{"formula": "NaGaS2", "sg": "I-42d", "xc": "DFT (LDA)", "conduction-band effective mass [m₀]": 0.26}